crystal	functional	result
bcc Cr(100) grown on tetragonal Ag$_2$BaGeS$_4$(001)	r2SCAN+rVV10	shortest distance across 2.33 Å; interface dipole -1.42 eV
orthorhombic SiS$_2$(110) grown on cubic GaAs(110), coincidence cell 2	r2SCAN+rVV10	work of separation 0.224 J/m²; shortest distance across 3.39 Å; interface dipole -0.401 eV
tetragonal CoSn$_2$(100) grown on hexagonal AlN(0001)A	r2SCAN+rVV10	shortest distance across 2.15 Å; interface dipole 1.77 eV
β-Al$_{0.75}$In$_{0.5}$Ga$_{0.75}$O$_3$–β-Ga$_2$O$_3$ heterointerface, (010) orientation, at the in-plane lattice constant of β-Al$_{0.5}$Ga$_{1.5}$O$_3$	a dielectric-dependent hybrid+SOC	electron barrier from the first layer into the second 0.104 eV; calculated first layer's gap 4.94 eV; calculated second layer's gap 5.16 eV